Crystal & Space group & System & Functional & Remark & Result \\
\hline
rhombohedral barium rhodium germanide Ba$_{2}$RhGe & R3m & - & r²SCAN+rVV10 & - & average Bader volume per Ba atom 46.4 Å³; average Bader volume per Rh atom 27.1 Å³; average Bader volume per Ge atom 24.6 Å³ \\
GaMgAg$_{2}$F$_{7}$ weberite & - & neutral vacant Ga site (Va$_{\mathrm{Ga}}$), Ga-rich & r2SCAN & ends as Ag on Ga's site beside a vacancy of Ag & energy of formation 7.89 eV \\
BiOBr/SnSe$_{2}$ vdW heterojunction & - & - & r²SCAN+rVV10 with HSE06 band edges & - & conduction band discontinuity ΔE$_{c}$ (positive if higher in BiOBr) 0.125 eV \\
trigonal magnesium cadmium oxide MgCd$_{7}$O$_{8}$ & P3m1 & F on the O site (F$_{\mathrm{O}}$), site 1b at 1/3 2/3 0.89, in the growth that favours it most & r²SCAN with HSE06 band edges & further charges may be stable; Its formation energy is below zero at every Fermi level, so either the crystal takes up this defect in bulk, or a competing phase that would limit it isn't listed & formation energy in the 0 charge state with the Fermi level at the valence band maximum -0.29 eV \\
monoclinic vanadium oxide V$_{2}$O$_{5}$ & Cc & Mo on the vanadium site (Mo$_{\mathrm{V}}$), site 4a at 0.2 0.27 0.71, in the growth that favours it most & r²SCAN with HSE06 band edges & further charges may be stable & formation energy (E$_{F}$ = E$_{g}$/2) -0.88 eV \\
orthorhombic Dy$_{3}$NS$_{3}$ & Pnma & - & r2SCAN & - & m* (hole polaron) 1.9 mₑ \\
monoclinic AuRbPSeS$_{2}$ & C2/m & Mössbauer signal from 197Au nuclei & r²SCAN+rVV10 & - & nuclear quadrupole splitting of Au -5.51 mm/s; EFG tensor eigenvalue V$_{zz}$ for Au -51.8 ×10²¹ V/m²; Au-site field-gradient asymmetry parameter 0.12 \\
Na2Mg(CO3)2 & R-3 & at 300 K & r2SCAN & - & κ$_{L}$ 3.7 W m⁻¹ K⁻¹; phonon thermal conductivity of the isotopically pure crystal 3.7 W m⁻¹ K⁻¹; lattice thermal conductivity of a polycrystal with 100 nm grains 3.2 W m⁻¹ K⁻¹; lattice contribution to the thermal diffusivity 1.4 mm²/s; heat-capacity-weighted relative anharmonic linewidth (% of phonon frequency) 3.1 \\
monoclinic AgBiO$_{5}$Se & C2/c & - & r²SCAN shifted to the HSE06 gap + SOC & - & coefficient of direct absorption for 589 nm light 9.4 per μm \\
monoclinic sodium osmium bromide Na$_{2}$OsBr$_{6}$ & P2$_{1}$/c & Mössbauer signal from 189Os nuclei & r²SCAN+rVV10 & - & osmium nuclear quadrupole coupling e²Qq 24.38 mm/s; EFG tensor eigenvalue V$_{zz}$ for Os 34.2 ×10²¹ V/m²; Os-site field-gradient asymmetry parameter 0.16 \\
Ga(111) (Cmce) on CaTa$_{4}$O$_{11}$(10-12) (P6$_{3}$22) & - & - & r²SCAN+rVV10 & this method failed a lab check: work of separation & W$_{sep}$ 0.98 J m⁻² \\
Mn2Rh3Ir2 & C2/m & - & r2SCAN & - & absolute value of the nuclear quadrupole coupling constant of iridium 25.6 MHz; frequency of the uppermost Ir NQR line 13.3 MHz \\
tetragonal mercury gold indium sulfide Hg$_{2}$AuInS$_{4}$ & I-42m & Mössbauer signal from 197Au nuclei & r²SCAN+rVV10 & - & nuclear quadrupole splitting of Au 0.46 mm/s; EFG tensor eigenvalue V$_{zz}$ for Au 4.32 ×10²¹ V/m²; Au-site field-gradient asymmetry parameter 0.00 \\
hexagonal silver hafnium fluoride Ag$_{2}$HfF$_{6}$ & P-62m & O on the F site (O$_{\mathrm{F}}$), site 3f at 0.23 0 0 & r²SCAN with HSE06 band edges & further charges may be stable & classical CC-diagram barrier to nonradiative electron trapping by a defect of charge 0 0.23 eV \\
monoclinic MoNiIr intermetallic & P2$_{1}$/m & - & r2SCAN & - & EFG tensor eigenvalue V$_{zz}$ for Ir -7.68 ×10²¹ V/m²; Ir-site field-gradient asymmetry parameter 0.65; absolute value of the nuclear quadrupole coupling constant of iridium 151 MHz; frequency of the uppermost Ir NQR line 80.9 MHz \\
CaY12Co6 & Im-3 & - & r2SCAN & - & energy span of the magnon dispersion 373 meV \\
ZnS & P3m1 & electrons & r²SCAN + SOC & - & S (300 K, doping 1e+18 cm⁻³) -288 μV K⁻¹; S (300 K, doping 1e+19 cm⁻³) -116 μV K⁻¹; S (300 K, doping 1e+20 cm⁻³) -30 μV K⁻¹ \\
trigonal manganese scandium indium bromide MnScInBr$_{6}$ & P312 & - & r²SCAN + SOC & - & Mn orbital moment for magnetization along the c axis 0.013 Bohr magnetons; Mn orbital moment for magnetization along [1 −1 0] 0.012 Bohr magnetons \\
NiS(11-20) (R3m) on MgSiN$_{2}$(010) (Pna2$_{1}$) & - & - & r²SCAN+rVV10 & this method failed a lab check: work of separation & W$_{sep}$ 1.15 J m⁻² \\
Ba2Pd4AuGa3 & P-4m2 & - & r2SCAN & - & absolute value of the nuclear quadrupole coupling constant of gold 105 MHz; frequency of the uppermost Au NQR line 52.6 MHz \\
monoclinic sodium aluminum vanadium oxide Na$_{4}$AlV$_{3}$O$_{8}$ & C2/m & - & r²SCAN + SOC & - & MCA constant 0.12 MJ/m³; anisotropy energy E$_{ani}$ 0.041 meV per magnetic atom \\
orthorhombic strontium indium oxide SrIn$_{2}$O$_{4}$ & Pnma & native O interstitial (O$_{\mathrm{i}}$) & r²SCAN with HSE06 band edges & further charges may be stable & (0/2-) charge transition level above the VBM 2.95 eV; (0/2-) charge transition level below the CBM 0.51 eV \\
trigonal Eu$_{2}$O$_{3}$H$_{2}$ & P-3m1 & - & r²SCAN+U & - & Curie temperature 58 K; T$_{MF}$ 87 K; Weiss temperature θ$_{W}$ 87 K; energy span of the magnon dispersion 8.4 meV; spin-wave stiffness constant D 8.7 meV Å²; exchange stiffness A 0.52 pJ/m \\
orthorhombic Fe$_{3}$Pd$_{3}$Pt$_{2}$ intermetallic & Cmmm & - & r²SCAN + SOC & - & orbital magnetic moment of platinum with spins along the a axis 0.122 Bohr magnetons; orbital magnetic moment of platinum with spins along the b axis 0.107 Bohr magnetons \\